Relaxed structures from a DFT study of Ru substituting for Al at the Σ5 (210)[001] symmetric tilt grain boundary in CsCl-type NiAl

They can include metastable forms and reference structures, such as a clean host or a free molecule. Learned potentials proposed many of the starting structures, and made any amorphous part.

A periodic cell (Al87Ni88Ru), relaxed in r2SCAN with the first 24 atoms held:
176
Lattice="5.7275 6.4036 0 -5.7275 6.4036 0 0 0 28.8485" pbc="T T T"
Al -2.148 4.396 0.746
Al 0.716 4.396 0.746
Al 3.58 4.396 0.746
Al 0.716 10.8 0.746
Ni -3.58 6.177 1.605
Ni -0.716 6.177 1.605
Ni 2.148 6.177 1.605
Ni 5.012 6.177 1.605
Al 0.716 1.721 1.888
Al -2.148 8.125 1.888
Al 0.716 8.125 1.888
Al 3.58 8.125 1.888
Ni -2.148 4.043 27.233
Ni 0.716 4.044 27.233
Ni 3.58 4.043 27.233
Ni 0.716 10.447 27.233
Al -0.716 2.226 28.099
Al -3.58 8.63 28.099
Al -0.716 8.63 28.099
Al 2.148 8.63 28.099
Ni -5.012 6.721 28.502
Ni -2.148 6.721 28.502
Ni 0.716 6.721 28.502
Ni 3.58 6.721 28.502
Ni -0.717 3.613 2.635
Ni 2.147 3.613 2.638
Ni -0.714 10.017 2.638
Ni 2.149 10.016 2.635
Al -2.147 5.539 3.391
Al 0.714 5.538 3.39
Al 3.58 5.537 3.389
Al 0.719 11.942 3.39
Ni -0.717 1.113 3.924
Ni -3.58 7.517 3.927
Ni -0.716 7.518 3.927
Ni 2.148 7.517 3.923
Al -2.148 2.991 4.579
Al 0.714 2.99 4.579
Al -2.148 9.394 4.579
Al 0.717 9.394 4.579
Ni -3.577 4.888 5.271
Ni -0.719 4.889 5.271
Ni 2.144 4.889 5.264
Ni -0.713 11.293 5.263
Al -5.009 6.828 5.876
Al -2.149 6.827 5.88
Al 0.712 6.828 5.876
Al 3.579 6.828 5.873
Ni -0.718 2.329 6.487
Ni -3.581 8.737 6.489
Ni -0.716 8.737 6.489
Ni 2.148 8.733 6.487
Al -2.149 4.262 7.183
Al 0.712 4.264 7.175
Al 3.578 4.267 7.164
Al 0.718 10.668 7.175
Ni -3.583 6.197 7.83
Ni -0.715 6.196 7.83
Ni 2.146 6.198 7.813
Ni 5.011 6.198 7.813
Al 0.715 1.715 8.431
Al -2.15 8.116 8.429
Al 0.714 8.119 8.431
Al 3.578 8.125 8.431
Ni -0.708 3.648 9.103
Ni 2.152 3.651 9.073
Ni -0.725 10.056 9.073
Ni 2.136 10.051 9.102
Al 3.578 5.558 9.739
Al -2.15 5.536 9.756
Al 0.735 5.546 9.762
Al 0.693 11.95 9.762
Ni -0.718 1.082 10.358
Ni -3.576 7.459 10.357
Ni -0.724 7.458 10.357
Ni 2.145 7.486 10.357
Al -2.151 3 10.987
Al 0.74 2.995 10.972
Al -2.15 9.409 10.962
Al 0.687 9.4 10.97
Ni -3.621 4.855 11.703
Ni -0.681 4.854 11.703
Ni 2.209 4.882 11.729
Ni -0.782 11.286 11.728
Al -5.007 6.831 12.283
Al -2.15 6.78 12.287
Al 0.706 6.83 12.281
Al 3.576 6.855 12.274
Ni -0.69 2.363 12.821
Ni -3.541 8.717 12.759
Ni -0.756 8.716 12.759
Ni 2.114 8.767 12.821
Al -2.15 4.161 13.674
Al 0.836 4.185 13.682
Al 0.59 10.59 13.684
Ni -3.592 6.057 14.075
Ni -0.706 6.058 14.075
Ni 2.152 6.22 14.056
Ni 4.999 6.22 14.056
Ru 3.576 4.043 14.202
Al -3.554 8.439 15.132
Al -0.749 8.44 15.133
Al -0.708 2.046 15.183
Al 2.131 8.45 15.183
Ni -2.151 6.619 16.015
Ni -4.984 6.665 16.016
Ni 0.68 6.665 16.018
Ni 3.575 6.655 16.016
Al -3.588 4.682 16.31
Al -0.715 4.682 16.311
Al 2.138 4.705 16.268
Al -0.714 11.109 16.269
Ni -2.151 9.228 17.009
Ni -2.153 2.79 17.07
Ni 0.721 2.792 17.075
Ni 0.703 9.196 17.075
Al -0.715 0.87 17.804
Al -3.568 7.282 17.807
Al -0.734 7.282 17.808
Al 2.14 7.273 17.805
Ni -2.151 5.292 18.345
Ni 0.725 5.291 18.322
Ni 3.577 5.302 18.336
Ni 0.701 11.694 18.322
Al -0.715 3.417 19.003
Al 2.158 3.415 18.99
Al -0.732 9.818 18.989
Al 2.14 9.82 19.003
Ni 0.721 1.514 19.682
Ni -2.151 7.908 19.71
Ni 0.704 7.916 19.684
Ni 3.577 7.921 19.679
Al -3.585 5.972 20.288
Al -0.716 5.972 20.288
Al 2.147 5.976 20.288
Al 5.008 5.977 20.288
Ni -2.15 4.071 20.909
Ni 0.722 4.071 20.903
Ni 3.578 4.062 20.913
Ni 0.705 10.474 20.903
Al -0.716 2.136 21.59
Al -3.583 8.537 21.596
Al -0.716 8.536 21.596
Al 2.145 8.539 21.59
Ni -5.014 6.601 22.227
Ni -2.149 6.591 22.245
Ni 0.716 6.601 22.227
Ni 3.578 6.6 22.224
Al -3.586 4.677 22.851
Al -0.713 4.677 22.851
Al 2.148 4.681 22.855
Al -0.718 11.084 22.855
Ni -2.148 2.745 23.506
Ni 0.715 2.742 23.515
Ni -2.148 9.145 23.512
Ni 0.716 9.146 23.515
Al -0.719 0.838 24.157
Al -3.584 7.241 24.161
Al -0.713 7.242 24.161
Al 2.15 7.242 24.157
Ni -2.148 5.329 24.788
Ni 0.717 5.326 24.79
Ni 3.58 5.328 24.797
Ni 0.714 11.73 24.791
Al -0.717 3.397 25.392
Al 2.148 3.398 25.393
Al -0.716 9.801 25.393
Al 2.149 9.8 25.392
Ni 0.715 1.508 26.105
Ni -2.148 7.912 26.101
Ni 0.716 7.911 26.105
Ni 3.58 7.911 26.104
Al -3.58 5.968 26.725
Al -0.716 5.969 26.725
Al 2.148 5.969 26.726
Al 5.012 5.969 26.726

A periodic cell (Al87Ni88Ru), relaxed in r2SCAN with the first 24 atoms held:
176
Lattice="5.7275 6.4036 0 -5.7275 6.4036 0 0 0 28.8485" pbc="T T T"
Al -2.148 4.396 0.746
Al 0.716 4.396 0.746
Al 3.58 4.396 0.746
Al 0.716 10.8 0.746
Ni -3.58 6.177 1.605
Ni -0.716 6.177 1.605
Ni 2.148 6.177 1.605
Ni 5.012 6.177 1.605
Al 0.716 1.721 1.888
Al -2.148 8.125 1.888
Al 0.716 8.125 1.888
Al 3.58 8.125 1.888
Ni -2.148 4.043 27.233
Ni 0.716 4.044 27.233
Ni 3.58 4.043 27.233
Ni 0.716 10.447 27.233
Al -0.716 2.226 28.099
Al -3.58 8.63 28.099
Al -0.716 8.63 28.099
Al 2.148 8.63 28.099
Ni -5.012 6.721 28.502
Ni -2.148 6.721 28.502
Ni 0.716 6.721 28.502
Ni 3.58 6.721 28.502
Ni -0.716 3.614 2.636
Ni 2.147 3.615 2.638
Ni -0.715 10.02 2.638
Ni 2.15 10.019 2.638
Al -2.146 5.542 3.391
Al 0.715 5.542 3.391
Al 3.579 5.542 3.39
Al 0.717 11.945 3.39
Ni -0.716 1.117 3.924
Ni -3.579 7.522 3.924
Ni -0.716 7.524 3.926
Ni 2.147 7.522 3.924
Al -2.146 2.996 4.58
Al 0.714 2.996 4.58
Al -2.147 9.401 4.579
Al 0.715 9.401 4.579
Ni -3.576 4.894 5.267
Ni -0.716 4.895 5.276
Ni 2.144 4.894 5.267
Ni -0.716 11.302 5.266
Al -5.01 6.837 5.874
Al -2.147 6.837 5.875
Al 0.714 6.836 5.876
Al 3.577 6.837 5.874
Ni -0.716 2.339 6.49
Ni -3.579 8.744 6.485
Ni -0.716 8.748 6.492
Ni 2.146 8.743 6.485
Al -2.15 4.271 7.182
Al 0.716 4.271 7.182
Al 3.577 4.277 7.173
Al 0.716 10.681 7.173
Ni -3.578 6.21 7.817
Ni -0.717 6.206 7.821
Ni 2.144 6.21 7.816
Ni 5.011 6.218 7.812
Al 0.72 1.734 8.434
Al -2.147 8.133 8.43
Al 0.712 8.133 8.431
Al 3.573 8.138 8.434
Ni -0.718 3.664 9.107
Ni 2.158 3.665 9.101
Ni -0.718 10.07 9.083
Ni 2.134 10.069 9.1
Al 3.581 5.575 9.741
Al 0.711 11.979 9.741
Al -2.157 5.56 9.755
Al 0.722 5.56 9.755
Ni -0.718 1.101 10.351
Ni -3.564 7.498 10.365
Ni -0.718 7.466 10.35
Ni 2.128 7.498 10.365
Al -2.165 3.018 10.987
Al 0.729 3.018 10.987
Al -2.131 9.414 10.984
Al 0.695 9.414 10.984
Ni -3.622 4.898 11.713
Ni -0.718 4.885 11.703
Ni 2.185 4.898 11.713
Ni -0.718 11.307 11.698
Al -2.156 6.83 12.307
Al 0.719 6.829 12.307
Al -5.002 6.873 12.261
Al 3.565 6.872 12.261
Ni -0.719 2.369 12.815
Ni -0.718 8.727 12.817
Ni -3.551 8.777 12.833
Ni 2.114 8.777 12.833
Al -2.168 4.205 13.691
Al 0.731 4.205 13.691
Al 3.623 4.189 13.742
Al 0.667 10.593 13.745
Ni 5.01 6.248 14.025
Ni -3.626 6.121 14.083
Ni -0.718 6.114 14.089
Ni 2.19 6.121 14.083
Al -0.72 2.083 15.175
Al -3.6 8.397 15.189
Al -0.72 8.436 15.226
Al 2.16 8.396 15.189
Ni -2.181 6.598 16.022
Ni 0.742 6.597 16.022
Ni -5.105 6.662 16.03
Ni 3.666 6.66 16.031
Ru -0.719 10.907 15.967
Al -3.71 4.663 16.288
Al -0.72 4.689 16.312
Al 2.27 4.662 16.289
Ni -2.15 2.805 17.066
Ni 0.709 2.805 17.067
Ni -2.209 9.094 17.139
Ni 0.771 9.094 17.14
Al -3.62 7.229 17.815
Al -0.719 7.212 17.808
Al 2.181 7.23 17.815
Al -0.719 0.878 17.851
Ni -2.19 5.251 18.321
Ni 0.753 5.251 18.322
Ni 3.636 5.263 18.3
Ni 0.651 11.665 18.3
Al -0.719 3.411 19.012
Al 2.155 3.393 19.02
Al -0.72 9.782 18.968
Al 2.135 9.797 19.021
Ni 0.706 1.505 19.714
Ni -2.158 7.876 19.682
Ni 0.721 7.876 19.682
Ni 3.584 7.908 19.714
Al -3.607 5.942 20.277
Al -0.718 5.94 20.277
Al 2.17 5.942 20.277
Al 5.009 5.95 20.297
Ni 3.595 4.038 20.925
Ni -2.16 4.051 20.916
Ni 0.724 4.051 20.916
Ni 0.696 10.443 20.924
Al -0.718 2.125 21.61
Al -3.579 8.518 21.6
Al -0.718 8.508 21.585
Al 2.143 8.518 21.6
Ni -5.015 6.583 22.233
Ni -2.154 6.578 22.211
Ni 0.718 6.578 22.212
Ni 3.579 6.583 22.234
Al -3.585 4.665 22.856
Al -0.717 4.666 22.854
Al 2.15 4.665 22.856
Al -0.718 11.07 22.864
Ni -2.153 2.732 23.521
Ni 0.719 2.732 23.521
Ni -2.144 9.131 23.51
Ni 0.711 9.132 23.51
Al -0.717 0.83 24.163
Al -3.577 7.23 24.158
Al -0.717 7.226 24.151
Al 2.143 7.23 24.158
Ni -2.148 5.317 24.793
Ni 0.715 5.317 24.792
Ni 3.578 5.322 24.795
Ni 0.717 11.725 24.795
Al -0.716 3.391 25.395
Al 2.151 3.39 25.395
Al -0.716 9.794 25.394
Al 2.144 9.794 25.395
Ni 0.717 1.504 26.105
Ni -2.146 7.905 26.099
Ni 0.714 7.905 26.1
Ni 3.578 7.908 26.105
Al -3.579 5.966 26.726
Al -0.716 5.966 26.726
Al 2.147 5.966 26.726
Al 5.011 5.966 26.727

A periodic cell (Al87Ni88Ru), relaxed in r2SCAN with the first 24 atoms held:
176
Lattice="5.7275 6.4036 0 -5.7275 6.4036 0 0 0 28.8485" pbc="T T T"
Al -2.148 4.396 0.746
Al 0.716 4.396 0.746
Al 3.58 4.396 0.746
Al 0.716 10.8 0.746
Ni -3.58 6.177 1.605
Ni -0.716 6.177 1.605
Ni 2.148 6.177 1.605
Ni 5.012 6.177 1.605
Al 0.716 1.721 1.888
Al -2.148 8.125 1.888
Al 0.716 8.125 1.888
Al 3.58 8.125 1.888
Ni -2.148 4.043 27.233
Ni 0.716 4.044 27.233
Ni 3.58 4.043 27.233
Ni 0.716 10.447 27.233
Al -0.716 2.226 28.099
Al -3.58 8.63 28.099
Al -0.716 8.63 28.099
Al 2.148 8.63 28.099
Ni -5.012 6.721 28.502
Ni -2.148 6.721 28.502
Ni 0.716 6.721 28.502
Ni 3.58 6.721 28.502
Ni -0.715 3.61 2.632
Ni 2.146 3.612 2.635
Ni -0.716 10.014 2.636
Ni 2.151 10.015 2.635
Al -2.146 5.534 3.387
Al 0.714 5.534 3.387
Al 3.578 5.532 3.385
Al 0.718 11.936 3.385
Ni -0.717 1.105 3.92
Ni -3.581 7.511 3.923
Ni -0.716 7.512 3.922
Ni 2.149 7.511 3.923
Al -2.145 2.982 4.574
Al 0.712 2.982 4.574
Al -2.15 9.385 4.572
Al 0.719 9.386 4.572
Ni -3.576 4.877 5.26
Ni -0.716 4.88 5.267
Ni 2.143 4.876 5.26
Ni -0.716 11.279 5.255
Al -5.012 6.814 5.866
Al -2.147 6.816 5.869
Al 0.714 6.816 5.869
Al 3.579 6.814 5.866
Ni -0.717 2.311 6.484
Ni -3.584 8.717 6.477
Ni -0.716 8.726 6.474
Ni 2.151 8.717 6.478
Al -2.145 4.244 7.167
Al 0.71 4.244 7.167
Al 3.576 4.247 7.158
Al 0.717 10.651 7.158
Ni -3.581 6.176 7.803
Ni -0.718 6.18 7.817
Ni 2.147 6.177 7.803
Ni 5.01 6.179 7.803
Al 0.714 1.692 8.427
Al -2.152 8.098 8.414
Al 0.716 8.098 8.415
Al 3.578 8.096 8.427
Ni -0.718 3.616 9.095
Ni 2.144 3.625 9.064
Ni -0.718 10.043 9.06
Ni 2.147 10.028 9.064
Al -2.159 5.517 9.734
Al 0.723 5.517 9.734
Al 3.581 5.533 9.735
Al 0.711 11.936 9.735
Ni -0.719 7.428 10.322
Ni -0.719 1.06 10.369
Ni -3.586 7.438 10.356
Ni 2.148 7.438 10.356
Al -2.151 9.373 10.927
Al 0.713 9.373 10.928
Al -2.173 2.964 10.977
Al 0.736 2.964 10.977
Ni -3.616 4.838 11.701
Ni -0.719 4.829 11.661
Ni 2.178 4.838 11.701
Ni -0.719 11.268 11.683
Al -5.005 6.806 12.303
Al -2.152 6.758 12.266
Al 0.714 6.759 12.266
Al 3.568 6.806 12.303
Ni -0.72 8.65 12.67
Ni -0.718 2.33 12.793
Ni -3.524 8.713 12.816
Ni 2.087 8.713 12.816
Al -2.157 4.14 13.664
Al 0.719 4.14 13.664
Al 3.605 4.15 13.709
Al 0.684 10.553 13.709
Ni -3.557 6.081 14.105
Ni -0.718 6.063 14.074
Ni 2.119 6.081 14.104
Ni 5.009 6.109 14.069
Ru -0.719 8.696 15.039
Al -0.721 2.005 15.149
Al -3.47 8.432 15.183
Al 2.027 8.433 15.183
Ni -5.02 6.643 16.02
Ni 3.578 6.643 16.021
Ni -2.052 6.682 16.027
Ni 0.613 6.682 16.027
Al -0.72 11.031 16.25
Al -3.548 4.734 16.331
Al -0.72 4.675 16.313
Al 2.108 4.733 16.331
Ni -2.161 2.787 17.032
Ni 0.719 2.786 17.033
Ni -2.194 9.216 17.145
Ni 0.755 9.215 17.148
Al -0.72 0.872 17.803
Al -3.575 7.268 17.806
Al -0.719 7.338 17.832
Al 2.136 7.268 17.807
Ni -2.13 5.306 18.349
Ni 3.581 5.306 18.34
Ni 0.708 11.71 18.34
Ni 0.692 5.305 18.35
Al -0.719 3.411 18.991
Al 2.127 3.429 19.013
Al -0.719 9.841 19.032
Al 2.163 9.834 19.014
Ni 0.708 1.507 19.686
Ni -2.162 7.939 19.705
Ni 0.726 7.939 19.706
Ni 3.58 7.91 19.688
Al -3.578 5.982 20.294
Al -0.718 5.995 20.296
Al 2.141 5.981 20.294
Al 5.009 5.977 20.299
Ni -2.138 4.078 20.911
Ni 0.702 4.078 20.911
Ni 3.567 4.08 20.927
Ni 0.725 10.483 20.927
Al -0.718 2.137 21.596
Al -3.591 8.547 21.6
Al 2.156 8.547 21.601
Al -0.718 8.552 21.604
Ni -5.013 6.6 22.235
Ni -2.151 6.615 22.231
Ni 0.715 6.615 22.232
Ni 3.578 6.599 22.235
Al -3.574 4.687 22.862
Al -0.718 4.69 22.859
Al 2.139 4.687 22.861
Al -0.717 11.087 22.863
Ni -2.145 2.748 23.516
Ni 0.712 2.748 23.515
Ni -2.153 9.152 23.518
Ni 0.72 9.153 23.519
Al -0.716 0.841 24.162
Al -3.582 7.246 24.163
Al -0.717 7.249 24.163
Al 2.149 7.247 24.163
Ni -2.147 5.334 24.797
Ni 0.714 5.335 24.797
Ni 3.579 5.33 24.798
Ni 0.716 11.733 24.797
Al -0.716 3.401 25.395
Al 2.145 3.401 25.395
Al -0.716 9.802 25.396
Al 2.15 9.804 25.396
Ni 0.715 1.51 26.107
Ni -2.15 7.913 26.105
Ni 0.717 7.913 26.106
Ni 3.581 7.914 26.107
Al -3.58 5.969 26.728
Al -0.716 5.971 26.729
Al 2.148 5.97 26.728
Al 5.012 5.97 26.729

A periodic cell (Al87Ni88Ru), relaxed in r2SCAN with the first 24 atoms held:
176
Lattice="5.7275 6.4036 0 -5.7275 6.4036 0 0 0 28.8485" pbc="T T T"
Al -2.148 4.396 0.746
Al 0.716 4.396 0.746
Al 3.58 4.396 0.746
Al 0.716 10.8 0.746
Ni -3.58 6.177 1.605
Ni -0.716 6.177 1.605
Ni 2.148 6.177 1.605
Ni 5.012 6.177 1.605
Al 0.716 1.721 1.888
Al -2.148 8.125 1.888
Al 0.716 8.125 1.888
Al 3.58 8.125 1.888
Ni -2.148 4.043 27.233
Ni 0.716 4.044 27.233
Ni 3.58 4.043 27.233
Ni 0.716 10.447 27.233
Al -0.716 2.226 28.099
Al -3.58 8.63 28.099
Al -0.716 8.63 28.099
Al 2.148 8.63 28.099
Ni -5.012 6.721 28.502
Ni -2.148 6.721 28.502
Ni 0.716 6.721 28.502
Ni 3.58 6.721 28.502
Ni -0.715 3.613 2.636
Ni 2.148 3.613 2.638
Ni -0.716 10.016 2.637
Ni 2.148 10.017 2.638
Al -2.148 5.537 3.388
Al 0.716 5.537 3.388
Al 3.58 5.537 3.388
Al 0.715 11.941 3.388
Ni -0.717 1.114 3.922
Ni -3.58 7.516 3.922
Ni -0.716 7.516 3.923
Ni 2.147 7.516 3.922
Al -2.149 2.989 4.577
Al 0.716 2.989 4.577
Al -2.147 9.392 4.577
Al 0.715 9.392 4.577
Ni -3.581 4.885 5.263
Ni -0.716 4.885 5.264
Ni 2.149 4.885 5.263
Ni -0.716 11.289 5.264
Al -5.013 6.827 5.869
Al -2.148 6.826 5.87
Al 0.716 6.825 5.87
Al 3.579 6.827 5.87
Ni -0.717 2.329 6.483
Ni -3.579 8.73 6.485
Ni -0.716 8.73 6.485
Ni 2.146 8.731 6.485
Al -2.151 4.261 7.169
Al 0.717 4.26 7.169
Al 3.579 4.259 7.17
Al 0.714 10.663 7.17
Ni -3.583 6.197 7.806
Ni -0.717 6.196 7.808
Ni 2.148 6.197 7.806
Ni 5.01 6.198 7.807
Al 0.714 1.714 8.428
Al -2.149 8.115 8.431
Al 0.714 8.115 8.431
Al 3.578 8.118 8.428
Ni -0.718 3.65 9.079
Ni 2.148 3.649 9.089
Ni -0.718 10.049 9.086
Ni 2.144 10.053 9.089
Al -2.152 5.551 9.735
Al 0.716 5.551 9.735
Al 3.58 5.55 9.735
Al 0.711 11.954 9.734
Ni -0.718 1.065 10.364
Ni -3.587 7.466 10.365
Ni -0.718 7.456 10.37
Ni 2.15 7.466 10.365
Al -2.146 2.995 10.962
Al 0.71 2.995 10.961
Al -2.146 9.388 10.966
Al 0.709 9.388 10.967
Ni -3.591 4.876 11.678
Ni -0.718 4.885 11.68
Ni 2.153 4.876 11.678
Ni -0.718 11.273 11.681
Al -5.022 6.82 12.296
Al -2.158 6.818 12.302
Al 0.721 6.819 12.303
Al 3.585 6.82 12.296
Ni -0.718 2.347 12.806
Ni -3.589 8.746 12.793
Ni -0.719 8.728 12.813
Ni 2.153 8.746 12.793
Al 3.583 4.143 13.671
Al -2.149 4.167 13.664
Al 0.712 4.168 13.664
Al 0.709 10.546 13.672
Ni -3.601 6.058 14.068
Ni -0.719 6.079 14.088
Ni 2.166 6.058 14.068
Ni 5.01 6.062 14.082
Al -3.608 8.385 15.139
Al 2.17 8.384 15.139
Al -0.719 1.99 15.167
Al -0.719 8.377 15.195
Ni -5.013 6.631 16.05
Ni -2.191 6.604 16.007
Ni 0.753 6.603 16.006
Ni 3.576 6.63 16.049
Al -3.59 4.664 16.282
Al -0.719 4.69 16.339
Al 2.153 4.663 16.282
Al -0.719 11.083 16.299
Ni -2.196 9.203 16.985
Ni 0.758 9.205 16.982
Ni -2.148 2.758 17.056
Ni 0.709 2.758 17.056
Al -0.719 0.845 17.82
Al -3.532 7.253 17.837
Ru -0.718 7.271 17.827
Al 2.094 7.254 17.837
Ni -2.186 5.214 18.304
Ni 0.748 5.215 18.304
Ni 3.596 5.26 18.349
Ni 0.694 11.664 18.348
Al -0.719 3.388 18.998
Al 2.14 3.392 19.006
Al -0.718 9.705 18.95
Al 2.149 9.795 19.005
Ni 0.699 1.483 19.692
Ni 3.591 7.887 19.692
Ni -2.227 7.935 19.788
Ni 0.79 7.933 19.79
Al -0.719 6.009 20.192
Al -3.586 5.948 20.295
Al 2.15 5.948 20.296
Al 5.01 5.942 20.294
Ni 3.587 4.048 20.904
Ni -2.125 4.074 20.915
Ni 0.689 4.074 20.916
Ni 0.705 10.451 20.904
Al -0.718 2.12 21.6
Al -3.608 8.537 21.621
Al -0.718 8.53 21.616
Al 2.173 8.537 21.622
Ni -5.02 6.576 22.236
Ni -2.144 6.588 22.227
Ni 0.709 6.588 22.227
Ni 3.585 6.576 22.236
Al -3.581 4.671 22.854
Al -0.717 4.681 22.854
Al 2.146 4.67 22.854
Al -0.717 11.067 22.86
Ni -2.142 2.741 23.515
Ni 0.708 2.741 23.515
Ni -2.153 9.141 23.529
Ni 0.72 9.141 23.529
Al -0.717 0.831 24.165
Al -3.585 7.236 24.16
Al -0.717 7.238 24.163
Al 2.152 7.236 24.161
Ni -2.151 5.329 24.786
Ni 0.718 5.329 24.786
Ni 3.58 5.32 24.796
Ni 0.714 11.724 24.795
Al -0.717 3.397 25.397
Al 2.144 3.395 25.397
Al -0.716 9.796 25.399
Al 2.151 9.798 25.398
Ni 0.716 1.506 26.105
Ni -2.15 7.908 26.105
Ni 0.718 7.907 26.105
Ni 3.579 7.91 26.106
Al -3.58 5.967 26.727
Al -0.716 5.967 26.725
Al 2.148 5.967 26.727
Al 5.011 5.968 26.728

A periodic cell (Al87Ni88Ru), relaxed in r2SCAN with the first 24 atoms held:
176
Lattice="5.7275 6.4036 0 -5.7275 6.4036 0 0 0 28.8485" pbc="T T T"
Al -2.148 4.396 0.746
Al 0.716 4.396 0.746
Al 3.58 4.396 0.746
Al 0.716 10.8 0.746
Ni -3.58 6.177 1.605
Ni -0.716 6.177 1.605
Ni 2.148 6.177 1.605
Ni 5.012 6.177 1.605
Al 0.716 1.721 1.888
Al -2.148 8.125 1.888
Al 0.716 8.125 1.888
Al 3.58 8.125 1.888
Ni -2.148 4.043 27.233
Ni 0.716 4.044 27.233
Ni 3.58 4.043 27.233
Ni 0.716 10.447 27.233
Al -0.716 2.226 28.099
Al -3.58 8.63 28.099
Al -0.716 8.63 28.099
Al 2.148 8.63 28.099
Ni -5.012 6.721 28.502
Ni -2.148 6.721 28.502
Ni 0.716 6.721 28.502
Ni 3.58 6.721 28.502
Ni -0.715 3.612 2.634
Ni 2.147 3.611 2.638
Ni -0.714 10.015 2.638
Ni 2.147 10.016 2.633
Al -2.147 5.539 3.385
Al 0.712 5.536 3.384
Al 3.58 5.534 3.383
Al 0.72 11.94 3.384
Ni -0.716 1.109 3.919
Ni -3.582 7.518 3.93
Ni -0.713 7.519 3.93
Ni 2.148 7.513 3.92
Al -2.148 2.986 4.569
Al 0.712 2.984 4.577
Al -2.148 9.388 4.576
Al 0.72 9.388 4.577
Ni 2.142 4.881 5.248
Ni -0.711 11.285 5.248
Ni -3.574 4.886 5.263
Ni -0.722 4.886 5.263
Al -5.011 6.821 5.869
Al -2.148 6.829 5.872
Al 0.715 6.82 5.87
Al 3.579 6.815 5.86
Ni -0.726 2.309 6.476
Ni -3.576 8.723 6.497
Ni -0.72 8.723 6.496
Ni 2.157 8.713 6.476
Al 0.69 4.26 7.147
Al 3.579 4.254 7.141
Al 0.741 10.664 7.147
Al -2.149 4.251 7.166
Ni -3.564 6.204 7.802
Ni -0.733 6.204 7.803
Ni 2.161 6.179 7.802
Ni 4.997 6.179 7.801
Al 0.695 1.692 8.422
Al 0.735 8.095 8.422
Al 3.579 8.094 8.429
Al -2.149 8.134 8.519
Ni 2.088 3.648 8.982
Ni -0.657 10.051 8.981
Ni -0.734 3.628 9.085
Ni 2.164 10.03 9.086
Al -2.149 5.541 9.737
Al 0.727 5.527 9.727
Al 0.703 11.931 9.727
Al 3.579 5.456 9.774
Ni -0.743 1.047 10.369
Ni -3.661 7.391 10.37
Ni -0.637 7.391 10.369
Ni 2.173 7.45 10.368
Al 0.764 2.991 10.946
Ru -2.147 9.382 10.933
Al 0.665 9.396 10.946
Al -2.149 2.991 10.97
Ni -3.578 4.881 11.68
Ni -0.721 4.88 11.681
Ni 2.121 4.899 11.735
Ni -0.693 11.304 11.734
Al -5.029 6.82 12.324
Al 0.731 6.819 12.321
Al 3.578 6.834 12.324
Al -2.149 6.883 12.256
Ni -0.715 2.366 12.802
Ni 2.097 2.35 12.833
Ni -0.665 8.752 12.836
Ni 2.144 8.769 12.802
Al 3.579 4.151 13.621
Al -2.149 4.168 13.669
Al 0.7 4.179 13.701
Al 0.728 10.584 13.701
Ni -3.55 6.092 14.075
Ni -0.747 6.093 14.075
Ni 2.153 6.074 14.104
Ni 5.001 6.074 14.105
Al -0.723 1.999 15.174
Al -3.593 8.404 15.182
Al -0.711 8.405 15.185
Al 2.144 8.404 15.174
Ni -5.014 6.617 16.037
Ni -2.152 6.626 16.037
Ni 0.712 6.616 16.038
Ni 3.574 6.627 16.044
Al -3.581 4.673 16.317
Al -0.723 4.673 16.318
Al 2.147 4.67 16.318
Al -0.723 11.074 16.317
Ni -2.153 2.779 17.075
Ni 0.706 2.781 17.07
Ni -2.153 9.185 17.07
Ni 0.717 9.185 17.071
Al -0.717 0.855 17.821
Al -3.585 7.26 17.82
Al -0.718 7.26 17.82
Al 2.142 7.259 17.822
Ni -2.151 5.281 18.351
Ni 0.713 5.277 18.352
Ni 3.577 5.278 18.355
Ni 0.712 11.681 18.352
Al -0.72 3.403 19.011
Al 2.143 3.402 19.009
Al -0.718 9.806 19.009
Al 2.145 9.807 19.011
Ni 0.712 1.505 19.694
Ni -2.151 7.908 19.695
Ni 0.713 7.909 19.695
Ni 3.576 7.907 19.696
Al -3.582 5.967 20.301
Al -0.719 5.967 20.301
Al 2.145 5.966 20.301
Al 5.009 5.966 20.301
Ni -2.15 4.062 20.916
Ni 0.713 4.063 20.917
Ni 3.578 4.061 20.915
Ni 0.715 10.466 20.917
Al -0.717 2.129 21.601
Al -3.582 8.533 21.601
Al -0.718 8.533 21.601
Al 2.145 8.532 21.602
Ni -5.013 6.594 22.238
Ni -2.149 6.595 22.237
Ni 0.714 6.594 22.238
Ni 3.578 6.595 22.236
Al -3.581 4.675 22.861
Al -0.718 4.675 22.861
Al 2.147 4.674 22.86
Al -0.717 11.078 22.86
Ni -2.149 2.739 23.518
Ni 0.715 2.738 23.519
Ni -2.149 9.143 23.518
Ni 0.715 9.142 23.519
Al -0.717 0.834 24.164
Al -3.581 7.238 24.164
Al -0.717 7.238 24.164
Al 2.147 7.238 24.164
Ni -2.149 5.324 24.797
Ni 0.715 5.324 24.798
Ni 3.579 5.324 24.797
Ni 0.715 11.728 24.797
Al -0.717 3.395 25.396
Al 2.147 3.394 25.396
Al -0.716 9.798 25.396
Al 2.148 9.798 25.396
Ni 0.715 1.506 26.107
Ni -2.148 7.91 26.107
Ni 0.716 7.91 26.107
Ni 3.58 7.91 26.106
Al -3.58 5.967 26.729
Al -0.716 5.968 26.729
Al 2.148 5.968 26.729
Al 5.012 5.967 26.729
